First-principles data

PBE gives rock-salt ZrC in Fm-3m a density of 6.57 g/cm^3, an E$_{compound}$ − E$_{competing}$ phases of -49 meV per atom, a cohesive energy of 7.89 eV per atom and an electronic density of states at the Fermi level N(E$_{F}$) of 0.15 per eV per atom. Experiment gives ZrC (Fm-3m) a density of 6.51 g/cm³ (cubic, NaCl-type, X-ray density) and a cohesive energy of 7.86 eV per atom (NaCl-type).

r2SCAN+rVV10 predicts that trigonal LaSiI in P$\bar{3}$m1 has a density of 5.34 g/cm^3, an E$_{compound}$ − E$_{competing}$ phases of -23 meV per atom, a cohesive energy of 4.78 eV per atom and an electronic density of states at the Fermi level N(E$_{F}$) of 0.29 per eV per atom.